| crystal | symmetry | method | volume [Å³/atom] |
|---|---|---|---|
| manganese aluminum | P4/mmm, tetragonal | DFT (PBEsol) | 12 |